| Formula | Symmetry | Case | Theory | Remark | Result | expt. |
|---|---|---|---|---|---|---|
| CdIn2Se4 | P-42m | neutral Cd vacancy, 28-atom cell | r2SCAN | - | calculated widest DOS gap near the Fermi level E_F 0.804 eV; calculated energy gap between occupied and unoccupied states 0.804 eV | undoped CdIn2Se4 (α, P-42m): band gap 1.55 eV (indirect, photoconductivity) |
| Sr2CaO3 | P-3m1 | N substituting for O (next to 3 Ca and 3 Sr), under -2.4% of biaxial strain in the (0001) plane ({111} on the underlying cubic axes), 1 in 12 | HSE06 | - | calculated widest DOS gap near the Fermi level E_F 2.820 eV; calculated energy gap between occupied and unoccupied states 0.000 eV; largest on-site spin moment 0.601 μ_B | - |
| Al3PAs2 | Cc | neutral Al vacancy (site 2 of 3), 36-atom cell | HSEsol | doubtful: the moment doesn't fit the electron count, so bands are partly filled on this k-mesh | calculated widest DOS gap near the Fermi level E_F 1.176 eV; calculated energy gap between occupied and unoccupied states 0.000 eV; net magnetic moment of the simulation cell (spin only) 1.5 μ_B; largest on-site spin moment 0.249 μ_B | - |
| zincblende ZnO | - | - | LDA | - | calculated widest DOS gap near the Fermi level E_F 0.555 eV; calculated energy gap between occupied and unoccupied states 0.555 eV | band gap 3.27 eV (zinc blende) |
| HfSnS4 (hafnium tin sulfide) | P-3m1 | neutral S_Sn center, 24-site supercell | r2SCAN+D3(BJ) | - | calculated widest DOS gap near the Fermi level E_F 1.359 eV; calculated energy gap between occupied and unoccupied states 1.359 eV | - |
| InGa2AlO6 (indium gallium aluminum oxide) | R3 | neutral V_In center, 40-site supercell | HSE06@PBE | - | calculated widest DOS gap near the Fermi level E_F 2.311 eV; calculated energy gap between occupied and unoccupied states 0.424 eV; net magnetic moment of the simulation cell (spin only) 3 μ_B; largest on-site spin moment 0.309 μ_B | - |
| ordered Ge0.1875Si0.8125 | R3m | C_Ge center (site 3 of 3), 1/6 substitution | HSE06 | - | calculated widest DOS gap near the Fermi level E_F 0.684 eV; calculated energy gap between occupied and unoccupied states 0.684 eV | - |
| coesite (SiO2) | C2/c | neutral O vacancy (site 5 of 5), 24-atom cell | HSE06@PBE | - | calculated widest DOS gap near the Fermi level E_F 7.064 eV; calculated energy gap between occupied and unoccupied states 7.064 eV | undoped SiO2 (phase not stated): band gap 9.0 eV (indirect) |
| WMo3Te8 | P-6m2 | neutral Te vacancy (site 1 of 4), 36-atom cell | HSE06@PBE | - | calculated widest DOS gap near the Fermi level E_F 0.974 eV; calculated energy gap between occupied and unoccupied states 0.974 eV; net magnetic moment of the simulation cell (spin only) 2 μ_B; largest on-site spin moment 0.605 μ_B | - |
| GeSi2 | C2/m | biaxial ε_∥ = -3% in (001) ∥ {311}_cubic | HSE06@PBE | - | calculated widest DOS gap near the Fermi level E_F 0.709 eV; calculated energy gap between occupied and unoccupied states 0.709 eV | - |
| ordered Ba0.5Ca0.5F2 | R-3m | Na_Ba center, 1/4 substitution | PBE | - | calculated widest DOS gap near the Fermi level E_F 6.468 eV; calculated energy gap between occupied and unoccupied states 0.000 eV | - |
| ordered Ge0.5Si2.5N4 | I-4 | neutral Ge_Si center (site 2 of 2), 28-site supercell | HSE06@PBE | - | calculated widest DOS gap near the Fermi level E_F 4.906 eV; calculated energy gap between occupied and unoccupied states 4.906 eV | - |
| Zn2SnGeO6 | R3 | Si_Ge center, 1/4 substitution | PBE | - | calculated widest DOS gap near the Fermi level E_F 1.263 eV; calculated energy gap between occupied and unoccupied states 1.263 eV | - |
| ilmenite-type ZnTiO3 | R-3 | - | PBE | - | calculated widest DOS gap near the Fermi level E_F 3.052 eV; calculated energy gap between occupied and unoccupied states 3.052 eV | band gap 3.1 eV |
| MgAlInTiN4 | P3m1 | - | PBE | - | calculated widest DOS gap near the Fermi level E_F 0.422 eV; calculated energy gap between occupied and unoccupied states 0.422 eV | - |
| cuprite Cu2O | - | F_O center, doped with 25% fluorine | PBE | - | calculated widest DOS gap near the Fermi level E_F 0.665 eV; calculated energy gap between occupied and unoccupied states 0.000 eV | undoped Cu2O (Pn-3m): band gap 2.1 eV (direct) |